DFT results

formula	system	method	remark	result
amorphous Al$_2$O$_3$ surface with an OH density of 7.2 nm⁻²	dicarbonyl(methylcyclopentadienyl)(nitrosyl)molybdenum adsorbed on a full inhibitor layer of acetylacetone (enol) (bound by Hacac + OH* → C5H7O2* + H2O; 3.6 per nm²), 1.11 nm² cell, gas at 10 Pa	transition-state theory on r2SCAN+rVV10	not checked against measurements; one patch of a glass that a learned potential made; the slab has a lower form; with estimated vibrations	log10 of the equilibrium fractional coverage by the intact molecule, ignoring reactions (250 °C) -8.7
clean Ru(0001)	H2O adsorbed on a full inhibitor layer of 3-hexyne (bound by hexyne → C6H9* + ½ H2; 3.2 per nm²), 1.57 nm² cell, gas at 10 Pa	transition-state theory on rev-vdW-DF2//r2SCAN+rVV10	r2SCAN+rVV10 missed its lab check on layers' densities and losses	log10 of the equilibrium fractional coverage by the intact molecule, ignoring reactions (250 °C) -10.6
amorphous Ta2O5 with 4.7 OH per nm²	MoO2Cl2 adsorbed on a full inhibitor layer of acetic acid (bound by AcOH + OH* → C2H3O2* + H2O; 3.9 per nm²), less one molecule per cell,, 1.27 nm² cell, gas at 10 Pa	transition-state theory on r2SCAN+rVV10	not checked against measurements; one patch of a glass that a learned potential made; the slab has a lower form; with estimated vibrations	log10 of the equilibrium fractional coverage by the intact molecule, ignoring reactions (400 °C) -1.2
bare Mo(110)	1,3-dimethylimidazol-2-ylidene adsorbed, 1.12 nm² cell, gas at 10 Pa	transition-state theory on rev-vdW-DF2//r2SCAN+rVV10	this method missed its lab check on desorption	log10 of the equilibrium fractional coverage by the intact molecule, ignoring reactions (250 °C) 0.0
clean W(110)	HfCl4 adsorbed on a full inhibitor layer of 1,2,4-triazole (bound by triazole → C2H3N3*; 2.7 per nm²), 1.48 nm² cell, gas at 10 Pa	transition-state theory on optB88-vdW//r2SCAN+rVV10	not checked against measurements; with estimated vibrations	log10 of the equilibrium fractional coverage by the intact molecule, ignoring reactions (250 °C) 0.0
hydroxylated monoclinic ZrO2(-111), with 4.5 bridging OH per nm²	ethanol adsorbed, 1.33 nm² cell, gas at 10 Pa	transition-state theory on HSE06-D3(BJ)//r2SCAN+rVV10	not checked against measurements; includes a rearrangement of the surface	log10 of the equilibrium fractional coverage by the intact molecule, ignoring reactions (250 °C) -0.1
amorphous HfO2 with 6.7 OH per nm²	MoO2Cl2 adsorbed on a full inhibitor layer of butanethiol (bound by BuSH + OH* → C4H9S* + H2O; 3.3 per nm²), less one molecule per cell,, 1.19 nm² cell, gas at 10 Pa	transition-state theory on rev-vdW-DF2//r2SCAN+rVV10	not checked against measurements; one patch of a glass that a learned potential made; with estimated vibrations	log10 of the equilibrium fractional coverage by the intact molecule, ignoring reactions (400 °C) -6.7
TiN (100), bare	bis(ethylbenzene)molybdenum adsorbed on a full inhibitor layer of acetic acid (bound by AcOH → C2H3O2* + ½ H2; 5.6 per nm²), less one molecule per cell,, 1.78 nm² cell, gas at 10 Pa	transition-state theory on optB88-vdW//r2SCAN+rVV10	not checked against measurements; with estimated vibrations	log10 of the equilibrium fractional coverage by the intact molecule, ignoring reactions (250 °C) -3.0
amorphous SiO$_2$ surface with an OH density of 4.1 nm⁻²	HfCl4 adsorbed on a full inhibitor layer of (3-aminopropyl)triethoxysilane (bound by APTES + H* → SiC7H18NO2* + C2H6O; 1.4 per nm²), 1.45 nm² cell, gas at 10 Pa	transition-state theory on optB88-vdW//r2SCAN+rVV10	not checked against measurements; one patch of a glass that a learned potential made; the slab has a lower form; with estimated vibrations	log10 of the equilibrium fractional coverage by the intact molecule, ignoring reactions (250 °C) -5.4
Cu2O(100) with 5.6 bridging OH per nm² (a model of copper's native oxide)	tetrakis(dimethylamido)titanium adsorbed, 1.43 nm² cell, gas at 10 Pa	transition-state theory on HSE06-D3(BJ)//r2SCAN+rVV10	not checked against measurements	log10 of the equilibrium fractional coverage by the intact molecule, ignoring reactions (250 °C) -3.5
amorphous Si$_3$N$_4$ with 4.3 NH$_2$ and 4.3 NH per 100 Å² of surface	Mo(CO)6 adsorbed on a full inhibitor layer of 1,2,4-triazole (bound by triazole + NH2* → C2H2N3* + NH3; 3.4 per nm²), 1.16 nm² cell, gas at 10 Pa	transition-state theory on HSE06-D3(BJ)//r2SCAN+rVV10	not checked against measurements; one patch of a glass that a learned potential made; the slab has a lower form; with estimated vibrations	log10 of the equilibrium fractional coverage by the intact molecule, ignoring reactions (250 °C) -6.8
amorphous TiO$_2$ surface with an OH density of 4.1 nm⁻²	HfCl4 adsorbed on a full inhibitor layer of acetylacetone (enol) (bound by Hacac + OH* → C5H7O2* + H2O; 2.0 per nm²), 1.46 nm² cell, gas at 10 Pa	transition-state theory on optB88-vdW//r2SCAN+rVV10	not checked against measurements; one patch of a glass that a learned potential made; with estimated vibrations	log10 of the equilibrium fractional coverage by the intact molecule, ignoring reactions (250 °C) 0.0